Simulation summary

Ge(110), with one H on each top Ge atom, etch step (*Ge)(*GeH)2Ge(OCH3) + HCl(g) → (*Ge)(*GeH)GeCl(OCH3) + *GeH2 (HCl breaking the Ge-Ge chain bond), 1.36 nm² cell | r2SCAN+rVV10 | Ge-Cl distance at the transition state (a bond that the reaction forms): 2.80 Å | Ge-H distance at the transition state (a bond that the reaction forms): 1.69 Å | scissile Cl–H bond length in the transition structure: 1.95 angstrom | scissile Ge–Ge bond length in the transition-state geometry: 2.98 angstrom | lower bound on the imaginary frequency of the transition state: 358 cm^-1